Calculated properties

compound	symmetry	functional	remark	mixing energy relative to BaSr₂Mg and BaSr₂In in the P4mm structure [meV per atom]
Ba₄Sr₈Mg₃In	No. 107	PBEsol	doubtful	-5.193